DFT results

rev-vdW-DF2 on r²SCAN+rVV10 geometries gives the reaction Si-O + NH3 → Si-NH2 + H-O of one molecule with one Si-O bond in compacted amorphous SiO2 (at one Si–O–Si linkage of 138°, 1.63 Å breaking bond selected for a low-energy final state, target Si bonded to 4 O, leaving O to 2 Si) (remark: barely checked against measurements; the glass is a bond-switching model; probably about 0.2 eV too low, to judge by coupled cluster on molecules) a transition-state energy relative to the gas-phase molecule and pristine glass of 1.28 eV.

rev-vdW-DF2//r²SCAN+rVV10 predicts that the reaction B2H6(g) → BH3* + BH3* (dissociative adsorption; the two halves go to opposite ends of two neighbouring dimers) at whichever two nearby dimer atoms give the lowest path (bare Si and bare Si) on clean (001) surface of silicon with 2×1 periodicity (in-plane supercell area 2.36 nm²) (remark: r2SCAN+rVV10 missed its lab check on barriers) has an ETS − E(separated reactants) of -0.26 eV.